At the DFT (r2SCAN) level, Ga7BN8 (Cm) shows an electron DOS effective mass of 0.23 m₀, a N_C (300 K) of 2.7e+18 cm⁻³, an energy difference between the first and second conduction bands of 1.50 eV, a hole eff. mass of 1.7 m₀, a density of states effective mass of holes of 2.6 m₀ and an effective density of states at the valence band edge at 300 K of 1e+20 cm⁻³.
According to DFT (r2SCAN), Al2MnTa3C (Fd-3m) has a C 2p orbital occupancy per atom of 3.3 and a DOS-weighted average of E − E_F over occupied C 2p states of -4.65 eV.
According to r²SCAN+rVV10, Th2AsI2 (P-3m1) has a Th 6d partial density of states at the Fermi level per eV per Th atom of 0.63, a Th 5f partial density of states at the Fermi level per eV per Th atom of 0.36, an As 4s partial density of states at the Fermi level per eV per As atom of 0.001, an As 4p partial density of states at the Fermi level per eV per As atom of 0.029 and an I 5p partial density of states at the Fermi level per eV per I atom of 0.035.
At the DFT (r2SCAN) level, Cd2LiCs3F9 (P-3m1) shows an E_form of -2.62 eV atom⁻¹.